DFT results

## α-Ti3AlC2(0001)/orthorhombic W2C(010) interface
r2SCAN+rVV10 results
ideal work of separation (W_sep): 4.99 J/m2
shortest distance across the interface: 2.15 Å
contact potential Vc: 0.0751 eV

## Ti2GaGe3 (space group #38)
r2SCAN results
calculated band gap: 0.00 eV